Calculated properties

tetragonal ordered Cd0.6Zn0.4S0.6Te0.4 in I-4m2, No. 119 was studied in PET-OMat-S+D3(BJ) (machine-learned potential), where its elastic stiffness c44 equals 22.25 GPa, its Poisson's ratio (Voigt–Reuss–Hill average) equals 0.351, its polycrystalline P-wave velocity equals 3.867 km/s, its transverse elastic wave velocity in the polycrystal equals 1.851 km/s and its Debye characteristic temperature from elastic data equals 208.4 K.